La8PtSn2 intermetallic (C2/m); r2SCAN; La–Pt nearest-neighbor distance 3.06 Å; La–Sn nearest-neighbor distance 3.32 Å
K2InI3 (Immm); r2SCAN+rVV10; In–I nearest-neighbor distance 3.48 Å; K–I nearest-neighbor distance 3.48 Å
CaPo4Y2 (P2/m); r2SCAN+rVV10; Y–Po nearest-neighbor distance 3.10 Å; Ca–Po nearest-neighbor distance 3.17 Å
SrAgZn2In (Imm2); r2SCAN; Ag–Zn nearest-neighbor distance 2.61 Å; closest Zn–Zn contact distance 2.67 Å; Zn–In nearest-neighbor distance 2.70 Å; Sr–Ag nearest-neighbor distance 3.38 Å
lanthanum copper silicide LaCu9Si4 (I4/mcm); r2SCAN; Cu–Si nearest-neighbor distance 2.40 Å; closest Cu–Cu contact distance 2.43 Å; La–Cu nearest-neighbor distance 3.29 Å
TiTa2Nb2 (C2/m); r2SCAN; closest Nb–Nb contact distance 2.79 Å; Ta–Nb nearest-neighbor distance 2.81 Å; closest Ti–Ti contact distance 2.85 Å
ScZrAg2 intermetallic (P4mm); r2SCAN; closest Ag–Ag contact distance 2.88 Å; Sc–Ag nearest-neighbor distance 2.91 Å; Zr–Ag nearest-neighbor distance 2.94 Å
B6In4O15 (R3); r2SCAN; B–O nearest-neighbor distance 1.36 Å; In–O nearest-neighbor distance 2.08 Å
Ge13PPtSi17 (P1); r2SCAN; Si–P nearest-neighbor distance 2.30 Å; Pt–Si nearest-neighbor distance 2.31 Å; closest Si–Si contact distance 2.34 Å; Ge–P nearest-neighbor distance 2.36 Å; Ge–Si nearest-neighbor distance 2.38 Å
AgF5Si (C2/c); r2SCAN; Si–F nearest-neighbor distance 1.66 Å; Ag–F nearest-neighbor distance 2.53 Å
ordered Ba0.5Ca0.5Pt4B (P6/mmm); r2SCAN; Pt–B nearest-neighbor distance 2.17 Å; closest Pt–Pt contact distance 2.78 Å; Ca–Pt nearest-neighbor distance 3.14 Å; Ba–Pt nearest-neighbor distance 3.21 Å
YIr2Sn2 (P4/nmm); r2SCAN; Ir–Sn nearest-neighbor distance 2.55 Å; Y–Sn nearest-neighbor distance 3.32 Å
AsBa6Br3N2 (C2/m); r2SCAN+rVV10; Ba–N nearest-neighbor distance 2.79 Å; Ba–As nearest-neighbor distance 3.16 Å; Ba–Br nearest-neighbor distance 3.29 Å
FeCo7 intermetallic (Im-3m); r2SCAN; closest Co–Co contact distance 2.43 Å; Fe–Co nearest-neighbor distance 2.43 Å
Y2InN (Cmcm); r2SCAN; Y–N nearest-neighbor distance 2.42 Å; closest In–In contact distance 2.92 Å
barium calcium germanide BaCa2Ge2 (P2_1/m); r2SCAN; closest Ge–Ge contact distance 2.80 Å; Ca–Ge nearest-neighbor distance 2.93 Å; Ba–Ge nearest-neighbor distance 3.50 Å
Sc2AgGa9 (P4/mmm); r2SCAN; closest Ga–Ga contact distance 2.83 Å; Ag–Ga nearest-neighbor distance 2.86 Å; Sc–Ga nearest-neighbor distance 2.89 Å
C11H18N4S3 (P2_1); r2SCAN+rVV10; C–H nearest-neighbor distance 1.09 Å; C–N nearest-neighbor distance 1.31 Å; C–S nearest-neighbor distance 1.68 Å
thallium silver iron bromide TlAgFeBr4 (I-4); r2SCAN+U+rVV10; Fe–Br nearest-neighbor distance 2.49 Å; Ag–Br nearest-neighbor distance 2.67 Å; Tl–Br nearest-neighbor distance 3.23 Å
SrPd2Al9 intermetallic (I4_1/amd); r2SCAN; Pd–Al nearest-neighbor distance 2.62 Å; Sr–Al nearest-neighbor distance 3.38 Å
Cs2NaAlSb2 (Ibam); r2SCAN+rVV10; Al–Sb nearest-neighbor distance 2.75 Å; Na–Sb nearest-neighbor distance 3.16 Å; Cs–Sb nearest-neighbor distance 3.77 Å
As5La6P (C2/m); r2SCAN+rVV10; La–P nearest-neighbor distance 3.05 Å; La–As nearest-neighbor distance 3.07 Å
V8Ga3 (C2/m); r2SCAN; closest V–V contact distance 2.50 Å; V–Ga nearest-neighbor distance 2.63 Å
Na3MnTi2Se6 (P-1); r2SCAN; Ti–Se nearest-neighbor distance 2.55 Å; Mn–Se nearest-neighbor distance 2.66 Å; Na–Se nearest-neighbor distance 2.92 Å